Calculated properties

At the rev-vdW-DF2//r2SCAN+rVV10 level, the reaction Hf(OtBu)4 → C16H35HfO4* + H* (by C-H scission; Hf(OtBu)4 = tetrakis(tert-butoxo)hafnium) at a full inhibitor layer of trimethoxy(propyl)silane (bound by Si(nPr)(OMe)3 → SiC5H13O2* + CH2O* + ½ H2; 2.0 per nm²), less one molecule per cell, on clean (110) surface of tungsten (simulation cell cross-section 1.48 nm²) (remark: not checked against measurements; the reference layer relaxed to a lower form) shows a transition-state energy relative to the separated reactants of -0.34 eV, an activation energy from the adsorbed state of 0.74 eV, an E$_{TS}$(inhibited) − E$_{TS}$(uninhibited), each at its best site of 1.88 eV and a ΔE, separated reactants → adsorbed products of -1.60 eV.
At the r2SCAN+rVV10 level, the reaction O-H* + MoCl5 → O-MoCl4* + HCl at a full inhibitor layer of butyltrihydroxysilane (bound by Si(nBu)(OH)3 + H* → SiC4H11O2* + H2O; 2.8 per nm²) on a-SiO$_{2}$ (4.1 OH/nm²) (simulation cell cross-section 1.45 nm²) (remark: not checked against measurements; one patch of a glass that a learned potential made; the slab has a lower form) shows a transition-state energy relative to the separated reactants of 0.59 eV, an activation energy from the adsorbed state of 1.67 eV, an E$_{TS}$(inhibited) − E$_{TS}$(uninhibited), each at its best site of 1.00 eV, a ΔE, separated reactants → adsorbed products of 0.24 eV and a reaction energy to the fully separated products, referenced to the separated reactants of 0.13 eV.
At the r2SCAN+rVV10 level, the reaction Ru(dmbd)(CO)3 → Ru(dmbd)(CO)2* + CO* (Ru(dmbd)(CO)3 = tricarbonyl(2,3-dimethylbutadiene)ruthenium) at a full inhibitor layer of acetic acid (bound by AcOH → C2H3O2* + ½ H2; 7.6 per nm²) on clean (0001) surface of ruthenium (simulation cell cross-section 1.57 nm²) (remark: not checked against measurements; a surface atom is drawn up, over an unknown barrier; other bonds change too; the inhibitors move aside, over an unknown barrier; the top may be a constrained point on the way into the layer) shows a transition-state energy relative to the separated reactants of 5.07 eV.
At the ωB97M-V//r2SCAN+rVV10 level, the reaction F* + aniline → NHPh* + HF on a-HfO$_{2}$ (F coverage: 6.7 nm⁻²) (simulation cell cross-section 1.19 nm²) (remark: r2SCAN+rVV10 missed its lab check on barriers; one patch of a glass that a learned potential made; the slab has a lower form) shows a transition-state energy relative to the separated reactants of 0.42 eV.
At the optB88-vdW//r2SCAN+rVV10 level, the reaction [C6H3N3]H* + RuO4 → [C6H3N3]ORuO2(OH)* at a full inhibitor layer of benzotriazole (bound by benzotriazole + NH2* → C6H4N3* + NH3; 3.4 per nm²), less one molecule per cell, on amorphous Si$_{3}$N$_{4}$ film surface with NH$_{2}$ and NH site densities of 4.3 and 4.3 nm⁻², respectively (simulation cell cross-section 1.16 nm²) (remark: not checked against measurements; its edge-sharing tetrahedra may be unusually reactive; one patch of a glass that a learned potential made; the slab has a lower form) shows a transition-state energy relative to the separated reactants of 0.33 eV, an activation energy from the adsorbed state of 1.14 eV and a ΔE, separated reactants → adsorbed products of -1.29 eV.
According to rev-vdW-DF2//r2SCAN+rVV10, the reaction AlMe3 → AlMe2* + Me* (AlMe3 = trimethylaluminium) on amorphous Al2O3 with 7.2 OH per nm² (1.11 nm² cell) (remark: r2SCAN+rVV10 missed its lab check on barriers; one patch of a glass that a learned potential made; other bonds change too; the slab has a lower form) has a transition-state energy relative to the separated reactants of -1.04 eV.